DFT results

β-Si$_{3}$N$_{4}$(0001) covered with NH$_{2}$ (6.0 nm⁻²) and NH (6.0 nm⁻²), band of the symmetric N-H stretch of hydrogen-bonded NH2 bonded to Si (one mode per cell) at the reacting site after the step N-H* + Si(nPr)(OMe)3 → N-Si(nPr)(OMe)2* + MeOH, computational cell 1.5 nm² in area
functional: rev-vdW-DF2
remark: such values missed their lab check in r2SCAN+rVV10; the product may have lower forms
harmonic wavenumber: 3363 cm-1